r2SCAN run on Ca12Pd6Bi (Im-3, no. 204) finished: absorption cross section per unit volume of a small sphere in water from 400 to 700 nm = 31 μm²/μm³, absorption cross section per unit volume of a small sphere in water from 700 to 1350 nm = 9.0 μm²/μm³
r2SCAN run on MgPt6In (P4/mmm, no. 123) finished: absorption cross section per unit volume of a small sphere in water from 400 to 700 nm = 13 μm²/μm³, absorption cross section per unit volume of a small sphere in water from 700 to 1350 nm = 4.5 μm²/μm³
r2SCAN run on La2ZnIn3 (Pmm2, no. 25) finished: absorption cross section per unit volume of a small sphere in water from 400 to 700 nm = 18 μm²/μm³, absorption cross section per unit volume of a small sphere in water from 700 to 1350 nm = 5.0 μm²/μm³
r2SCAN run on FeB-type zirconium monogermanide finished: absorption cross section per unit volume of a small sphere in water from 400 to 700 nm = 14 μm²/μm³, absorption cross section per unit volume of a small sphere in water from 700 to 1350 nm = 5.3 μm²/μm³
r2SCAN run on La2Pd3Zn2 (C2/m, no. 12) finished: absorption cross section per unit volume of a small sphere in water from 400 to 700 nm = 18 μm²/μm³, absorption cross section per unit volume of a small sphere in water from 700 to 1350 nm = 6.2 μm²/μm³
r2SCAN run on CeCoGa (C2/m, no. 12) finished: absorption cross section per unit volume of a small sphere in water from 400 to 700 nm = 12 μm²/μm³, absorption cross section per unit volume of a small sphere in water from 700 to 1350 nm = 4.5 μm²/μm³
r2SCAN run on Ba4PtGa3 (Pmm2, no. 25) finished: absorption cross section per unit volume of a small sphere in water from 400 to 700 nm = 23 μm²/μm³, absorption cross section per unit volume of a small sphere in water from 700 to 1350 nm = 7.5 μm²/μm³
r2SCAN run on C14 PrMn2 (P63/mmc) finished: absorption cross section per unit volume of a small sphere in water from 400 to 700 nm = 19 μm²/μm³, absorption cross section per unit volume of a small sphere in water from 700 to 1350 nm = 4.4 μm²/μm³
r2SCAN run on TiMo2Si6 (C222, no. 21) finished: absorption cross section per unit volume of a small sphere in water from 400 to 700 nm = 7.3 μm²/μm³, absorption cross section per unit volume of a small sphere in water from 700 to 1350 nm = 2.4 μm²/μm³
r2SCAN run on Ag2Au2Zn7 (C2/m, no. 12) finished: absorption cross section per unit volume of a small sphere in water from 400 to 700 nm = 13 μm²/μm³, absorption cross section per unit volume of a small sphere in water from 700 to 1350 nm = 2.3 μm²/μm³
r²SCAN+rVV10 run on InSnBi2 (Fm-3m, no. 225) finished: absorption cross section per unit volume of a small sphere in water from 400 to 700 nm = 6.9 μm²/μm³, absorption cross section per unit volume of a small sphere in water from 700 to 1350 nm = 1.9 μm²/μm³
r2SCAN run on La6CoIn2C (R-3, no. 148) finished: absorption cross section per unit volume of a small sphere in water from 400 to 700 nm = 16 μm²/μm³, absorption cross section per unit volume of a small sphere in water from 700 to 1350 nm = 6.1 μm²/μm³
r2SCAN run on Gd2Fe2I (P63/mmc) finished: absorption cross section per unit volume of a small sphere in water from 400 to 700 nm = 13 μm²/μm³, absorption cross section per unit volume of a small sphere in water from 700 to 1350 nm = 5.7 μm²/μm³
r2SCAN run on ZnGa6Al2 (P-6m2, no. 187) finished: absorption cross section per unit volume of a small sphere in water from 400 to 700 nm = 1.4 μm²/μm³, absorption cross section per unit volume of a small sphere in water from 700 to 1350 nm = 0.40 μm²/μm³
r2SCAN run on Sc2TeSe (R-3m) finished: absorption cross section per unit volume of a small sphere in water from 400 to 700 nm = 23 μm²/μm³, absorption cross section per unit volume of a small sphere in water from 700 to 1350 nm = 11 μm²/μm³
r2SCAN run on MgNb2Ni9 (P4/mmm, no. 123) finished: absorption cross section per unit volume of a small sphere in water from 400 to 700 nm = 8.2 μm²/μm³, absorption cross section per unit volume of a small sphere in water from 700 to 1350 nm = 2.2 μm²/μm³
r2SCAN run on Mg4IrGe (C2/c, no. 15) finished: absorption cross section per unit volume of a small sphere in water from 400 to 700 nm = 17 μm²/μm³, absorption cross section per unit volume of a small sphere in water from 700 to 1350 nm = 5.4 μm²/μm³
r2SCAN run on TaNb5Sb2 (P-4m2) finished: absorption cross section per unit volume of a small sphere in water from 400 to 700 nm = 9.9 μm²/μm³, absorption cross section per unit volume of a small sphere in water from 700 to 1350 nm = 3.7 μm²/μm³
r2SCAN run on Ag2Ta2O7 (Fd-3m, no. 227) finished: absorption cross section per unit volume of a small sphere in water from 400 to 700 nm = 9.1 μm²/μm³, absorption cross section per unit volume of a small sphere in water from 700 to 1350 nm = 13 μm²/μm³
r2SCAN run on SrZn5 (P6/mmm, no. 191) finished: absorption cross section per unit volume of a small sphere in water from 400 to 700 nm = 12 μm²/μm³, absorption cross section per unit volume of a small sphere in water from 700 to 1350 nm = 5.6 μm²/μm³
r2SCAN run on Ba2In3Ga4Ge (P-4m2, no. 115) finished: absorption cross section per unit volume of a small sphere in water from 400 to 700 nm = 13 μm²/μm³, absorption cross section per unit volume of a small sphere in water from 700 to 1350 nm = 4.3 μm²/μm³
r²SCAN+rVV10 run on LaY3Se4 (Pm-3m, no. 221) finished: absorption cross section per unit volume of a small sphere in water from 400 to 700 nm = 50 μm²/μm³, absorption cross section per unit volume of a small sphere in water from 700 to 1350 nm = 7.1 μm²/μm³
r2SCAN run on MoNi2B4 (Immm) finished: absorption cross section per unit volume of a small sphere in water from 400 to 700 nm = 13 μm²/μm³, absorption cross section per unit volume of a small sphere in water from 700 to 1350 nm = 5.5 μm²/μm³
r2SCAN run on Mg3IrAl3Si2 (P-62m, no. 189) finished: absorption cross section per unit volume of a small sphere in water from 400 to 700 nm = 11 μm²/μm³, absorption cross section per unit volume of a small sphere in water from 700 to 1350 nm = 7.1 μm²/μm³